Calculated properties

When the reaction of [Sn(NH$_3$)(H$_2$O)$_4$]²⁺ with NH$_3$ in water to give [Sn(NH$_3$)$_2$(H$_2$O)$_2$]²⁺ and 2 H$_2$O is calculated with r2SCAN-D4/SMD//B3LYP-D4 with no outer waters (remark: the same calculation in ωB97M-V/SMD missed its lab check; the method's mean absolute error on like measurements is 10.1 log units), the log10 of the binding constant at 25 °C is 6.6.
We ran PBE0-D3(BJ)/SMD//B3LYP-D4 with no outer waters on the aqueous-phase displacement of H$_2$O from the [FeBr(H$_2$O)$_5$]²⁺ ion by Br⁻ to form [FeBr$_2$(H$_2$O)$_4$]⁺ (remark: the same calculation in ωB97M-V/SMD missed its lab check; the method's mean absolute error on like measurements is 10.0 log units) and found that its log10 of the binding constant at 25 °C is 10.4.
We ran PBE0-D3(BJ)/SMD//B3LYP-D4 with 12 explicit outer waters on [GeF(H$_2$O)$_2$]⁺ + F⁻ ⇌ [GeF$_2$(H$_2$O)] + H$_2$O in water (remark: the same calculation in ωB97M-V/SMD missed its lab check; the method's mean absolute error on like measurements is 3.3 log units) and found that its log10 of the binding constant at 25 °C is 5.3.
When the aqueous equilibrium [Co(H2O)6]³⁺ + C10H12N2O8⁴⁻ ⇌ [Co(C10H12N2O8)]⁻ + 6 H2O (ligand, in any protonation state: ethylenediaminetetraacetate) is calculated with ωB97M-V/SMD//B3LYP-D4 with 12 explicit outer waters (remark: this method missed its lab check; the method's mean absolute error on like measurements is 2.5 log units), the log10 of the binding constant at 25 °C is 53.4 and the standard Gibbs energy of reaction at 25 °C is -304.8 kJ/mol.
We ran r2SCAN-D4/SMD//B3LYP-D4 with no outer waters on the reaction [Ce(H$_2$O)$_8$]³⁺ + C$_6$H$_4$NO$_2$⁻ ⇌ [Ce(C$_6$H$_4$NO$_2$)(H$_2$O)$_7$]²⁺ + H$_2$O in aqueous solution (ligand, in any protonation state: picolinate) (remark: the same calculation in ωB97M-V/SMD missed its lab check; the method's mean absolute error on like measurements is 10.1 log units; Ce's f orbital was held fixed, which can move it by several kJ/mol) and found that its log10 of the binding constant at 25 °C is 8.8.
We ran PBE0-D3(BJ)/SMD//B3LYP-D4 with no outer waters on [CoI(H$_2$O)$_5$]⁺ + I⁻ ⇌ [CoI$_2$(H$_2$O)$_4$] + H$_2$O in water (remark: the same calculation in ωB97M-V/SMD missed its lab check; the method's mean absolute error on like measurements is 10.0 log units) and found that its log10 of the binding constant at 25 °C is 1.8.
When the reaction [In(H$_2$O)$_6$]³⁺ + C$_3$H$_6$NO$_2$⁻ ⇌ [In(C$_3$H$_7$NO$_2$)(OH)(H$_2$O)$_4$]²⁺ + H$_2$O in aqueous solution (ligand, in any protonation state: L-alaninate) is calculated with ωB97M-V/SMD//B3LYP-D4 with 12 explicit outer waters plus a DLPNO-CCSD(T) correction found without them (remark: the same calculation in ωB97M-V/SMD missed its lab check; the method's mean absolute error on like measurements is 2.3 log units; a structure keeps a stray imaginary mode), the log10 of the binding constant at 25 °C is 10.8.
When the reaction [Pb(C$_3$H$_2$O$_4$)(H$_2$O)$_3$] + C$_3$H$_2$O$_4$²⁻ ⇌ [Pb(C$_3$H$_2$O$_4$)$_2$(H$_2$O)]²⁻ + 2 H$_2$O in aqueous solution (ligand, in any protonation state: malonate) is calculated with ωB97M-V/SMD//B3LYP-D4 with 12 explicit outer waters plus a DLPNO-CCSD(T) correction found without them (remark: the same calculation in ωB97M-V/SMD missed its lab check; the method's mean absolute error on like measurements is 2.3 log units), the log10 of the binding constant at 25 °C is 2.4.
We ran r2SCAN-D4/SMD//B3LYP-D4 with no outer waters on the aqueous equilibrium [Rh(H2O)6]³⁺ + NO3⁻ ⇌ [Rh(NO3)(H2O)5]²⁺ + H2O (ligand, in any protonation state: nitrate) (remark: the same calculation in ωB97M-V/SMD missed its lab check; the method's mean absolute error on like measurements is 10.1 log units) and found that its log10 of the binding constant at 25 °C is 8.8.
We ran ωB97M-V/SMD//B3LYP-D4 with 12 explicit outer waters plus a DLPNO-CCSD(T) correction found without them on coordination of the C$_2$H$_3$O$_2$⁻ anion to [Pd(C$_2$H$_3$O$_2$)(H$_2$O)$_3$]⁺ in water to yield neutral [Pd(C$_2$H$_3$O$_2$)$_2$(H$_2$O)$_2$] and release one H$_2$O (ligand, in any protonation state: acetate) (remark: the same calculation in ωB97M-V/SMD missed its lab check; the method's mean absolute error on like measurements is 2.3 log units) and found that its log10 of the binding constant at 25 °C is 1.3.
When the aqueous equilibrium [Ce(C2H3O2)2(H2O)6]⁺ + C2H3O2⁻ ⇌ [Ce(C2H3O2)3(H2O)4] + 2 H2O (ligand, in any protonation state: acetate) is calculated with ωB97M-V/C-PCM//B3LYP-D4 with no outer waters (remark: the same calculation in ωB97M-V/SMD missed its lab check), the log10 of the binding constant at 25 °C is 9.3.
When the displacement of 2 H$_2$O from aqueous [Ir(H$_2$O)$_6$]³⁺ by one C$_5$H$_7$O$_2$⁻ anion to form [Ir(C$_5$H$_7$O$_2$)(H$_2$O)$_4$]²⁺ (ligand, in any protonation state: acetylacetonate) is calculated with LC-ωPBE-D3(BJ)/SMD//B3LYP-D4 with no outer waters (remark: the same calculation in ωB97M-V/SMD missed its lab check; the method's mean absolute error on like measurements is 10.4 log units), the log10 of the binding constant at 25 °C is 29.5.
We ran r2SCAN-D4/SMD//B3LYP-D4 with no outer waters on the ligand substitution reaction [Ga(H$_2$O)$_6$]³⁺ + C$_6$H$_{15}$NO$_3$ → [Ga(C$_6$H$_{15}$NO$_3$)(H$_2$O)$_5$]³⁺ + H$_2$O in water (ligand, in any protonation state: triethanolamine) (remark: the same calculation in ωB97M-V/SMD missed its lab check; the method's mean absolute error on like measurements is 10.1 log units) and found that its log10 of the binding constant at 25 °C is 13.7.
When the aqueous ligand exchange [Ce(H$_2$O)$_8$]³⁺ + C$_7$H$_4$O$_3$²⁻ → [Ce(C$_7$H$_4$O$_3$)(H$_2$O)$_6$]⁺ + 2 H$_2$O (ligand, in any protonation state: salicylate) is calculated with LC-ωPBE-D3(BJ)/SMD//B3LYP-D4 with no outer waters (remark: the same calculation in ωB97M-V/SMD missed its lab check; the method's mean absolute error on like measurements is 10.4 log units), the log10 of the binding constant at 25 °C is 19.7.